DFT results

| Formula | Symmetry | Case | Theory | Remark | Result |
|---|---|---|---|---|---|
| orthorhombic Ni2Si (dinickel silicide) | No. 62 | F_i diffusion, HF/H2 atmosphere with 1 bar of each gas, along the fastest direction [010], extrapolated from the dilute regime assuming no compound forms | RPBE + harmonic transition-state theory on rescaled r2SCAN geometries and vibrations | not checked against measurements | log10 permeability in atoms/(m·s) at 100 °C -39.2; log10 permeability in atoms/(m·s) at 400 °C -14.0; log10 permeability in atoms/(m·s) at 800 °C -2.3 |
| bare Cu(111) slab | - | reaction [C4H10N]* + Ru(EtCp)2 → EtCp* + [C4H10N]Ru(EtCp) (Ru(EtCp)2 = bis(ethylcyclopentadienyl)ruthenium) at a full inhibitor layer of butylamine (bound by BuNH2 → C4H10N* + ½ H2; 6.1 per nm²), less one molecule per cell,, lateral cell area 1.48 nm², under 10 Pa of gas | transition-state theory on rev-vdW-DF2//r2SCAN+rVV10 | not checked against measurements; a higher saddle may lie on the way; an inhibitor lifts off the surface, over an unknown barrier; from a constrained structure, not a true saddle; includes a rearrangement of the surface; the reference layer relaxed to a lower form; the top may be a constrained point on the way into the layer; with estimated vibrations | lg(r_net / s⁻¹) per site, competing pathways excluded, T = 150 °C -28.8; lg(r_net / s⁻¹) per site, competing pathways excluded, T = 250 °C -22.6; lg(r_net / s⁻¹) per site, competing pathways excluded, T = 350 °C -18.4 |
| p(2×2)-O/Ir(111) (0.25 ML, fcc hollow) | - | surface Ir atom (bonded to 9 Ir, and to C of the adsorbate; 1.2 Å below the adsorbate-free surface's top heavy atom; one of 2 alike) beside reacted dicobalt hexacarbonyl tert-butylacetylene (split into C10H10Co2O4 (on Ir), CO (on Ir and O) and CO2 (with O from the slab, with no bond to the surface)), adsorption density 0.98 nm⁻² | r2SCAN+rVV10 | other products may be lower | length of the shortest iridium–iridium bond 2.66 Å; length of the longest iridium–iridium bond 2.77 Å; length of the Ir-C bond to the adsorbed species 2.09 Å |
| Ga(CH3)2Cl···Al(CH3)Cl2 product complex formed by gas-phase ligand exchange between Ga(CH3)3 and AlCl3 | - | in the singlet electronic state | r2SCAN-D4//ωB97X-D3(BJ) | not checked against measurements | ΔH_298 with respect to the isolated reactants -142.0 kJ mol⁻¹ |
| the gas-phase reaction Ge(NMe2)4 + H2S → Ge(NMe2)3(SH) + HNMe2 | - | - | CCSD(T)//PBE0-D3(BJ) | not checked against measurements; the barrier from the reactants' complex may be much higher | enthalpy of activation at 298 K (one step, relative to separated reactants) 63.3 kJ mol⁻¹ |
| amorphous In-Ga-Zn oxide (In:Ga:Zn = 1:4:1) | - | Ga atom (neighbours O at 1.78, 1.85 and 1.85 Å; nearest metal In at 3.01 Å; 1.67 Å from the defect) at an O vacancy (charge +1; the missing O was bonded to 1 In, 1 Ga and 1 Zn; nearest metals Ga at 1.7 Å, In at 2.0 Å, Zn at 2.5 Å, Ga at 3.2 Å and Ga at 3.5 Å) | HSE06 on r2SCAN geometries | not checked against measurements; a learned potential made the glass; this method's Ga and In couplings were 30 to 70% too small in two measured radicals; the isotropic part lacks core polarization; this form is never the stable one in HSE06 | isotropic hyperfine parameter for ⁶⁹Ga 753 MHz; principal value of A(⁶⁹Ga) with the smallest magnitude 698 MHz; ⁶⁹Ga hyperfine tensor eigenvalue of second-largest magnitude 702 MHz; largest-magnitude principal value of the ⁶⁹Ga hyperfine tensor 859 MHz |
| reaction MoH2Cp2* → MoH2(Cp)* + (Cp)* on Mo/N-terminated β-Mo2N(001) | - | - | RPBE//rev-vdW-DF2 | it probably has a faster way to split | Ea from the adsorbed reactant 0.01 eV; TS energy vs. gas-phase reactant -1.31 eV |
| HfZrO4 | Pc | vacancy of O next to a vacancy of O, polar orthorhombic phase, Hf and Zr in alternate (001) planes, charge +1, spin 1/2, on the O site with 1 Hf and 2 Zr at a mean 2.11 Å and the O site with 2 Hf and 2 Zr at a mean 2.19 Å, about C1 symmetry, nucleus: O with 2 Zr at 2.14 to 2.15 Å and 2 Hf at 2.15 to 2.29 Å, 2.14 Å from the atom with the most spin | hybrid DFT (HSE06) | - | ¹⁷O isotropic hyperfine coupling constant -12.3 MHz; ¹⁷O dipolar hyperfine coupling T (A∥ = a_iso + 2T) -1.95 MHz; ¹⁷O NQCC -1.20 MHz; asymmetry parameter of the electric-field-gradient (EFG) tensor 0.81; atomic spin population (Voronoi partitioning) 0.013 electrons; s-orbital spin population in the atom's PAW sphere 0.001 electrons |
| GaN with dual cation substitution by Zn (25%) and Hf (25%) in the layered-hexagonal (h-BN-type) phase, layers held planar | - | zero pressure, one Ga24Zn12Hf12N48 SQS | r2SCAN+rVV10 | - | unit-cell volume per cation site 23.85 Å3; lattice constant ratio (c/a) 1.348 |
| gaseous BH2(OSiMe3) | - | - | PBE0-D3(BJ) | - | B-L bond length (L bound through H) 1.200 Å; B-L bond length (L bound through O) 1.339 Å; central B atomic charge from intrinsic atomic orbitals 0.17 e; Bader charge of the central B atom 2.06 e |
| c-[C(CH(CH3)2)CH(O)CHC(CH2)CHCH]* + O* → c-[C(C(CH3)2)CH(O)CHC(CH2)CHCH]* + OH* on Ru(0001) | - | - | optB88-vdW//rev-vdW-DF2 | not checked against measurements | reaction energy for separately adsorbed reactants and products 0.76 eV |
| cluster of 5 Co atoms on a single layer of 1T-PtSe2 | - | unreacted with the surface | r2SCAN+rVV10 | this method missed its lab check; rests on an intact structure that is metastable against reacting with the surface; the flat form isn't level | energy of the heaped or upright form less the flat-lying form 0.07 eV |
| amorphous SiO2 with 4.1×10¹⁴ OH/cm² | - | reaction O-H* + SiH4 → O-SiH3* + H2, cell footprint 1.45 nm² | r2SCAN+rVV10 | one patch of a glass that a learned potential made; the slab has a lower form | r(Si–O) for the bond formed, product structure 1.66 Å |
| amorphous phase of InGaZnO4 (270 K/ps quench) | - | O atom (bonded to 1 In, 1 Ga and 2 Zn; 2.31 Å from the defect) at an O vacancy (charge 0; the missing O was bonded to 1 In and 2 Ga; nearest metals Ga at 1.4 Å, Ga at 1.5 Å, In at 2.3 Å, In at 3.3 Å and In at 3.7 Å) | LAK on r2SCAN geometries | such values missed their lab check; a learned potential made the glass; includes a lasting rearrangement of the glass | oxygen-17 quadrupolar coupling C_Q -0.95 MHz |
| Si(110) slab with the remaining surface sites capped by H atoms | - | reaction Si2Cl6(g) → Si2Cl5* + Cl* (dissociative adsorption) at two bonded surface atoms (bare Si and bare Si), calculated in a cell of 1.25 square nanometers | r2SCAN+rVV10 | its k-points omit Γ, so the gap may be too wide | theoretical HOMO–LUMO gap of the thin slab before reaction (including surface states) 0.98 eV; theoretical gap between the highest occupied and lowest unoccupied levels of the thin slab at the transition state (surface states included) 1.65 eV; theoretical gap between the highest occupied and lowest unoccupied levels of the thin slab bearing the adsorbed products (surface states included) 2.06 eV |
| CH3CH2CH2 adsorbed on Si-terminated HfSi(210) (axes b < c < a) | - | - | rev-vdW-DF2 | this method missed its lab check | reaction energy of formation from gaseous CH4 and gaseous H2 1.66 eV |